First-principles data

Zr4ON (C2/c) by r²SCAN => spectral width of the hyperbolic regime 0.00 eV, interband ε2 averaged over 800–2500 nm 35
Sr2Au17 (R-3m) by r²SCAN => per-atom electron population of the occupied Au(5d) states 9.8, mean energy of the filled gold 5d states measured from the Fermi level -4.38 eV
FePd9Sn2 (P4/mmm) by r²SCAN => DOS(EF) (with SOC) 0.46 per eV per atom
LuMo6S8 (R-3) by r²SCAN => (ρλ)_max (worst transport axis) 102 ×10⁻¹⁶ Ω m²
ScHf2Ga2 (P4/mbm) by r²SCAN => Sc magnetic moment 0.27 Bohr magnetons, Hf magnetic moment 0.15 Bohr magnetons
Pd8InGa2 (Immm) by r²SCAN => enthalpy of formation -0.51 eV atom⁻¹
Mg2MnN2 (C2/m) by r²SCAN => elastic tensor component C44 73.2 GPa, elastic tensor component C55 75.2 GPa, elastic tensor component C66 81.7 GPa, elastic tensor component C15 50.0 GPa, elastic tensor component C25 4.7 GPa, elastic tensor component C35 29.7 GPa
GdIr3B2 (P6/mmm) by r²SCAN => G 143 GPa, modulus of elasticity 363 GPa, Poisson's ratio σ 0.27, density ρ 15.6 g/cm³, bulk modulus 263 GPa, elastic anisotropy index Aᵁ 0.06
Pd8Ga (I4/mmm) by r²SCAN => Im ε_inter at ħω = 0.5 eV 86, Im ε_inter at ħω = 0.75 eV 58, Im ε_inter at ħω = 1 eV 42, Im ε_inter at ħω = 1.25 eV 32, Im ε_inter at ħω = 1.5 eV 24, Im ε_inter at ħω = 2 eV 16
NH4Be2(BO3)F2 (R3) by r²SCAN+rVV10 shifted to the HSE06 gap => ordinary-ray index of refraction at a wavelength of 589 nm 1.50, nc(589 nm) 1.46
MgIr2Sn (P4/mmm) by r²SCAN => unscreened free-carrier plasma energy ħω_p 5.05 eV, minimum unscreened plasma energy over polarizations 4.29 eV, energy of the lowest plasmon mode 18.76 eV, solar absorptivity of the opaque material 42 %, visible transmittance T_vis at a film thickness of 10 nm 34 %, spectral width of the hyperbolic regime 0.00 eV
ScTi2Al5 (I4/mmm) by r²SCAN => average Bader volume of Sc 11.5 Å3, average Bader volume of Ti 12.9 Å3, average Bader volume of Al 19.1 Å3
CrRh4ZnGa2 (P4/mmm) by r²SCAN => per-atom electron population of the occupied Cr(3d) states 4.8, mean energy of the filled chromium 3d states measured from the Fermi level -2.30 eV, per-atom electron population of the occupied Rh(4d) states 8.5, mean energy of the filled rhodium 4d states measured from the Fermi level -2.90 eV, per-atom electron population of the occupied Zn(3d) states 10, mean energy of the filled zinc 3d states measured from the Fermi level -7.38 eV
PaCo6Si4 (P-6m2) by r²SCAN => average volume per atom 12.2 A^3/atom
Ag2CuTaS4 (Pmn21) by r²SCAN => enthalpy of formation -0.59 eV atom⁻¹
Ba2ZnGa4Si3 (P-4m2) by r²SCAN => real part of the dielectric function at 633 nm -0.39, ε2 at 633 nm 27
CaNi2Si (Cmcm) by r²SCAN => enthalpy of formation -0.51 eV atom⁻¹
CsRbBeCl4 (P21/m) by HSE => calculated minimum direct band gap 7.02 eV, calculated band gap with SOC 6.97 eV
Mg2Rh5AgB2 (P4/mbm) by r²SCAN => avg. Bader charge (Mg) 1.63 e, avg. Bader charge (Rh) -0.64 e, avg. Bader charge (Ag) -0.15 e, avg. Bader charge (B) 0.06 e
Ba2AuGe (P21/m) by r²SCAN => DOS(EF) (with SOC) 0.62 per eV per atom
Ce3Pb2Sn5 (Cmmm) by r²SCAN => (ρλ)_max (worst transport axis) 29.8 ×10⁻¹⁶ Ω m², spin polarization P of the electric current -9 %
Tm5Mg24 (I-43m) by r²SCAN => density of states at the Fermi level 0.60 per eV per atom
La5SnBi4 (I4/m) by r²SCAN+rVV10 => elastic tensor component C16 19.6 GPa
SrTb2Fe2O7 (P42/mnm) by r²SCAN+U => average Bader volume of Sr 16.0 Å3, average Bader volume of Tb 13.8 Å3, average Bader volume of Fe 7.3 Å3, average Bader volume of O 12.8 Å3
Ca3Pd2Ga4 (C2/m) by r²SCAN => σ_abs/V for a small spherical nanoparticle in water at λ = 400–700 nm 25 μm²/μm³, σ_abs/V for a small spherical nanoparticle in water at λ = 700–1350 nm 5.2 μm²/μm³
K3DyBi2Se6 (C2/m) by r²SCAN+rVV10 => avg. Bader charge (K) 0.80 e, avg. Bader charge (Dy) 1.90 e, avg. Bader charge (Bi) 1.20 e, avg. Bader charge (Se) -1.12 e
FeRh4Ir4 (I4/mmm) by r²SCAN => dNN(Fe–Rh) 2.66 angstrom, Ir–Ir nearest-neighbor distance 2.67 angstrom
K2NbF7 (P21/c) by r²SCAN => elastic tensor component C11 38.6 GPa, elastic tensor component C12 21.1 GPa, elastic tensor component C13 20.9 GPa, elastic tensor component C22 48.1 GPa, elastic tensor component C23 18.2 GPa, elastic tensor component C33 41.8 GPa
Nd2ScSi2 (P4/mbm) by r²SCAN => average Bader volume of Nd 22.5 Å3, average Bader volume of Sc 18.7 Å3, average Bader volume of Si 28.6 Å3
Fe2NiGa (F-43m) by r²SCAN => G 83.5 GPa, modulus of elasticity 217 GPa, Poisson's ratio σ 0.30, density ρ 8.52 g/cm³, bulk modulus 178 GPa, elastic anisotropy index Aᵁ 2.1
Ti4CoNi (P4/mcc) by r²SCAN => net spin moment 0.00 μ_B/atom
In2Te3 (P61) by r²SCAN+rVV10 shifted to the HSE06 gap => long-wavelength index of refraction 3.00, ε∞ 9.00, RI at 589 nm 3.78, optical birefringence (λ → ∞) 0.168, birefringence (λ = 589 nm) 0.413, direct optical absorption onset E_onset at 1 μm⁻¹ 1.85 eV